- (100)-oriented CdSeO<sub>4</sub> surface (Pmn2<sub>1</sub>), 9.9 Å thick layer: r2SCAN mean distance to the nearest neighbour 1.752 Å, distance between the film's outermost nuclei 9.204 Å, shortest distance between two atoms 1.641 Å
- La2Rh3Ge (P63/mmc), (10-10) surface, 14.6 Å film: r2SCAN mean distance to the nearest neighbour 2.694 Å, distance between the film's outermost nuclei 13.28 Å, shortest distance between two atoms 2.502 Å
- AgCuAl (I4mm), (100) surface, 4.7 Å film: r2SCAN mean distance to the nearest neighbour 2.562 Å, distance between the film's outermost nuclei 3.255 Å, shortest distance between two atoms 2.475 Å
- WMoPt4 (P4/mmm), (110) surface, 7.8 Å film: r2SCAN mean distance to the nearest neighbour 2.633 Å, distance between the film's outermost nuclei 5.819 Å, shortest distance between two atoms 2.559 Å
- (110)-oriented Pt<sub>2</sub>NbMg surface (P4/mmm), 10.1 Å thick layer: r2SCAN mean distance to the nearest neighbour 2.748 Å, distance between the film's outermost nuclei 8.815 Å, shortest distance between two atoms 2.717 Å
- (110)-oriented CrSc<sub>2</sub>F<sub>8</sub> surface (C2/m), 5.1 Å thick layer: HSE06 mean distance to the nearest neighbour 1.926 Å, distance between the film's outermost nuclei 5.727 Å, shortest distance between two atoms 1.808 Å
- (11-20)-oriented Si<sub>4</sub>C surface (R-3m), 7.0 Å thick layer: r2SCAN mean distance to the nearest neighbour 2.047 Å, distance between the film's outermost nuclei 6.655 Å, shortest distance between two atoms 1.817 Å
- Nb2RuTe4, (110) film, about 11 Å thick (on the ordered crystal's own axes), with S for the outermost Te: PBEsol mean distance to the nearest neighbour 2.548 Å, height between the outermost atoms 9.398 Å, distance from a replaced site to the nearest atom of the rest of the film 2.342 Å
- In<sub>3</sub>PtY<sub>4</sub>, (110) slab, approximately 10 Å thick, indexed in the ordered unit cell, with Lu on the outermost Y sites: PBEsol mean distance to the nearest neighbour 3.033 Å, height between the outermost atoms 7.516 Å, distance from a replaced site to the nearest atom of the rest of the film 2.810 Å
- (001)-oriented PtPd<sub>3</sub>Ge<sub>2</sub> surface (C2/c), 3.8 Å thick layer: r2SCAN mean distance to the nearest neighbour 2.468 Å, distance between the film's outermost nuclei 2.168 Å, shortest distance between two atoms 2.440 Å
- (11-20)-oriented B4 MgS surface, 14.1 Å thick layer: HSE06 mean distance to the nearest neighbour 2.410 Å, distance between the film's outermost nuclei 12.26 Å, shortest distance between two atoms 2.354 Å
- (100)-oriented SnAg<sub>2</sub>BeSe<sub>4</sub> surface (I-4), 14.7 Å thick layer: r2SCAN mean distance to the nearest neighbour 2.382 Å, distance between the film's outermost nuclei 15.19 Å, shortest distance between two atoms 2.189 Å
- (11-20)-oriented Sc<sub>2</sub>SeS surface (P6<sub>3</sub>/mmc), 5.5 Å thick layer: r2SCAN mean distance to the nearest neighbour 2.498 Å, distance between the film's outermost nuclei 4.077 Å, shortest distance between two atoms 2.413 Å
- (010)-oriented Al<sub>2</sub>In<sub>3</sub>PSb<sub>4</sub> surface (Cm), 8.8 Å thick layer: r2SCAN mean distance to the nearest neighbour 2.601 Å, distance between the film's outermost nuclei 7.497 Å, shortest distance between two atoms 2.316 Å
- Co2Si (Pnma), (110) surface, 7.3 Å film: r2SCAN mean distance to the nearest neighbour 2.287 Å, distance between the film's outermost nuclei 6.886 Å, shortest distance between two atoms 2.223 Å
- Cu<sub>4</sub>Au<sub>5</sub>, (001) slab, about 7 Å thick, with lithium in place of the outermost gold: PBEsol mean distance to the nearest neighbour 2.546 Å, height between the outermost atoms 5.418 Å